GGA-PBEsol run on As1 Ga2 Sb1 Se3 Te3, free-standing 2D crystal (remark: doubtful) finished: ionization potential = 5.3 eV
HSEsol run on I1 In1, free-standing 2D crystal, isotropic in-plane strain of +1.6% finished: ionization potential = 5.2 eV
r²SCAN run on Mo1 S4 Se2 W2, free-standing 2D crystal, isotropic in-plane strain of -3% (remark: doubtful) finished: ionization potential = 5.9 eV
GGA-PBE run on Hf1 S2, free-standing 2D crystal finished: ionization potential = 6.4 eV